vdW-DF gives a (110) surface slab of CaLaCuGa (~10 Å thick, outermost Ca replaced by Sr) a theoretical bandgap energy of 0.00 eV.
r2SCAN meta-GGA predicts that a (001) film of TiPtAu (about 8 Å thick (on the ordered crystal's own axes), with Ag for the outermost Au) has a theoretical bandgap energy of 0.00 eV.